First-principles data

[PBEsol] HfS₆SnZr, 2D form, +2.4% equibiaxial in-plane strain: electron affinity = 6.1 eV
[PBE] BN, sheet, +3% biaxial strain in its plane: electron affinity = 1.5 eV
[PBEsol] Se₂Sn, 2D form: electron affinity = 5.4 eV
[HSE03] GeSSb₂Te₃, 2D form, εyy = +3%, other strain components zero, y in-plane and ⊥ shortest lattice vector (remark: doubtful): electron affinity = 5.0 eV